amorphous indium-gallium oxide (3:1 In:Ga), O atom (bonded to 4 In; 3.64 Å from the defect) at an O vacancy with one H 2.3 Å away (charge -1; as H on metal; the missing O was bonded to 4 In; the metals nearest to the vacant site are Ga at 1.6 Å, In at 2.2 Å, In at 2.3 Å, In at 2.6 Å and In at 3.7 Å) / HSE06 on r2SCAN geometries (remark: such values missed their lab check; a learned potential made the glass; it may ionize in a larger cell; metals trap two of the electrons, and in HSE06 such forms are almost never as stable as charge +1) / C_Q(¹⁷O): 2.83 MHz
amorphous indium-gallium oxide (1:2 In:Ga), O atom (bonded to 1 In and 2 Ga; 3.60 Å from the defect) at interstitial H (charge -1; as H on metal; nearest metals Ga at 1.6 Å, Ga at 1.8 Å, Ga at 2.9 Å, Ga at 3.1 Å and In at 3.2 Å) / DFT-r2SCAN (remark: such values missed their lab check; a learned potential made the glass; usually not the lowest form at this charge; includes a lasting rearrangement of the glass) / C_Q(¹⁷O): 5.31 MHz / EFG tensor asymmetry: 0.51